First-principles data

| formula | case | method | remark | result |
|---|---|---|---|---|
| C vacancy with added 4 H near the interface of nitrided SiO2 on the polar faces of 4H-SiC | 3.8 Å into the 4H-SiC from interface 1, the Si face, (0001), of 4H-SiC against nitrided SiO2 | HSE06 | one site in one model | M$_{tot}$ (spin) for charge state +2 0.00 μB |
| an O vacancy with added Cl near the interface of SiO2 on Si(001) (model 2) | 0.8 Å into the Si from interface 1 | HSE06 | one site in one model | M$_{tot}$ (spin) for charge state +1 0.00 μB; shortest bond distance from the Cl atom, to a neighbouring Si, charge state +1 2.229 angstrom; IAO-based partial atomic charge on Cl at total charge +1 -0.12 e |